formula; symmetry; case; functional; maximum atomic moment m_max within PBEsol+U+V [Bohr magnetons]
V3MoO6; R3, no. 146; element: Mo; PBEsol+U+V (U and V by linear response); 1.65
Ag11V6O26; P-1, no. 2; element: Ag; PBEsol+U+V (U and V by linear response); 0.50
Ba2Cu7(AsO4)6; P-1, no. 2; element: Cu; PBEsol+U+V (U and V by linear response); 0.76
Ba3Fe2O5; Immm, no. 71; element: Fe; PBEsol+U+V (U and V by linear response); 3.33
Fe11O12; P-1, no. 2; element: Fe; PBEsol+U+V (U and V by linear response); 3.85
Ruddlesden–Popper Sr3V2O7; -; element: V; PBEsol+U+V (U and V by linear response); 0.78
TiV15O24; P1, no. 1; element: V; PBEsol+U+V (U and V by linear response); 2.07